Simulation summary

According to rev-vdW-DF2//r²SCAN+rVV10, the etch step (*N)2(*NH)Si(NH2) + H2O(g) → (*N)2(*NH)Si(OH) + NH3(g) (H2O replacing NH2) on β-Si3N4(0001) with a NH2 coverage of 6.0 nm⁻² and a NH coverage of 6.0 nm⁻² (surface unit cell of 1.50 nm²) (remark: r2SCAN+rVV10 missed its lab check on barriers) has an activation energy Ea, referenced to the adsorbed state of 1.52 eV, a ΔETS (relative to the separated reactants) of 1.12 eV and a reverse barrier from the adsorbed products of 2.02 eV.
According to HSE06-D3(BJ)//r²SCAN+rVV10 with a CCSD(T) cluster correction, the reaction Ge2H6(g) → GeH3* + GeH3* (dissociative adsorption) at two bonded surface atoms (bare Si and bare Si) on otherwise hydrogen-terminated Si(110) surface (surface cell area 1.25 nm²) (remark: r2SCAN+rVV10 missed its lab check on barriers) has an Ea (relative to the adsorbed state) of 0.61 eV, an energy of the transition state above the separated reactants of 0.10 eV and an overall energy barrier (largest rise from any state to a later one) of 0.61 eV.
According to ωB97M-V//r²SCAN+rVV10, the reaction Si(nPr)(OMe)3 → Si(nPr)(OMe)2* + OMe* (with further changes of bonds; Si(nPr)(OMe)3 = trimethoxy(propyl)silane) on amorphous HfO2 with 6.7×10¹⁴ OH/cm² (1.19 nm² surface unit cell) (remark: r2SCAN+rVV10 missed its lab check on barriers; a lower path may exist; one patch of a glass that a learned potential made) has an activation energy Ea referenced to the adsorbed state of 0.97 eV and a saddle-point energy relative to the isolated reactants of -0.70 eV.
At the ωB97M-V//r²SCAN+rVV10 with a CCSD(T) cluster correction level, the reaction Si2H6(g) → SiH3* + SiH3* (dissociative adsorption) at the two atoms of one dimer (bare Si and bare Si) on Si(001)-(2×1):H with one Ge atom immediately below the reaction site, which is itself not part of the H coverage (surface cell area 2.36 nm²) (remark: r2SCAN+rVV10 missed its lab check on barriers) shows an Ea (relative to the adsorbed state) of 0.52 eV, an energy of the transition state above the separated reactants of 0.06 eV, a ΔE‡_rev of 2.83 eV and an overall energy barrier (largest rise from any state to a later one) of 0.52 eV.
At the rev-vdW-DF2//r²SCAN+rVV10 level, the reaction HfCl4 → HfCl3* + Cl* on amorphous Ta2O5 with 4.7×10¹⁴ OH/cm² (1.27 nm² surface unit cell) (remark: r2SCAN+rVV10 missed its lab check on barriers; an unconfirmed saddle; one patch of a glass that a learned potential made; the slab has a lower form) shows an activation energy Ea referenced to the adsorbed state of 0.72 eV and a saddle-point energy relative to the isolated reactants of -1.12 eV.
According to ωB97M-V//r²SCAN+rVV10, the reaction PH3(g) + CH3* → PH2* + CH4(g) (exchange with a surface group; the molecule's H atom bonds to the surface group's C atom, and the rest of the molecule stays on the surface) at a surface Ga atom on otherwise clean mixed-dimer GaP(001)-(2×4) surface (with an H-terminated P neighbour, 2.36 nm² supercell) (remark: not checked against measurements) has an Ea (relative to the adsorbed state) of 2.19 eV, an energy of the transition state above the separated reactants of 1.59 eV and a reverse barrier from the adsorbed products of 2.53 eV.
According to RPBE//r²SCAN+rVV10, the reaction Cl* + H* → HCl (ligand's removal by adsorbed hydrogen; following HCl → Cl* + H*) on clean ruthenium (0001) surface (surface cell area 1.01 nm²) (remark: not checked against measurements) has an energy barrier of 1.79 eV, a reverse barrier from the adsorbed products of 0.01 eV and an overall reaction barrier, maximum energy rise from any state to a subsequent state, including product desorption of 1.79 eV.
At the r²SCAN+rVV10 level, the reaction [C2H3O2]* + Ru(EtCp)2 → EtCp* + [C2H3O2]Ru(EtCp)* (Ru(EtCp)2 = bis(ethylcyclopentadienyl)ruthenium) at a full inhibitor layer of acetic acid (bound by AcOH + OH* → C2H3O2* + H2O; 5.4 per nm²) on amorphous Al2O3 with 7.2×10¹⁴ OH/cm² (1.11 nm² surface unit cell) (remark: not checked against measurements; crowded by its periodic images; from a constrained structure, not a true saddle; one patch of a glass that a learned potential made; the reference layer relaxed to a lower form; the slab has a lower form) shows an activation energy Ea referenced to the adsorbed state of 5.18 eV.
At the rev-vdW-DF2//r²SCAN+rVV10 level, the reaction O-H* + Si(nPr)(OMe)3 → O-Si(nPr)(OMe)2* + MeOH (Si(nPr)(OMe)3 = trimethoxy(propyl)silane) on amorphous SiO2 with 4.1×10¹⁴ OH/cm² (1.45 nm² surface unit cell) (remark: r2SCAN+rVV10 missed its lab check on barriers; one patch of a glass that a learned potential made; the slab has a lower form) shows an activation energy Ea referenced to the adsorbed state of 1.32 eV and a saddle-point energy relative to the isolated reactants of -0.04 eV.
At the r²SCAN+rVV10 level, the etch step (*Ge)3GeCl + HF(g) → (*Ge)3GeF + HCl(g) (HF replacing Cl) on Ge(111) surface with each topmost Ge atom bonded to one Cl atom (1.25 nm² supercell) (remark: this method missed its lab check on barriers) shows a forward barrier from the adsorbed state of 1.12 eV, a ΔETS vs. isolated reactants of 0.95 eV and a reverse barrier from the adsorbed products of 0.83 eV.
At the rev-vdW-DF2 on r²SCAN+rVV10 geometries level, the reaction Si-CH3 + H2 → Si-H + CH4 of one molecule with one Si-CH3 bond in Si30C10O55H30 supercell representing OSG (SiCOH) with 1 terminal methyl per 3 Si (at the bond site of the lowest-energy saddle point identified) (remark: barely checked against measurements; the glass is a bond-switching model; probably about 0.2 eV too low, to judge by coupled cluster on molecules) shows a ΔE‡ relative to the molecule's lowest minimum beside the bond of 2.50 eV.
According to RPBE//r²SCAN+rVV10, the etch step CH3F(g) → CH3 (on 2 Cu) + F (on 2 Cu) (CH3F breaking its C-F bond) on clean Cu(100) slab (surface unit cell of 1.01 nm²) (remark: not checked against measurements) has an activation energy Ea, referenced to the adsorbed state of 1.28 eV, a ΔETS (relative to the separated reactants) of 1.47 eV, an activation barrier in the reverse direction of 1.45 eV and an overall barrier (largest rise from any state to a later one) of 1.47 eV.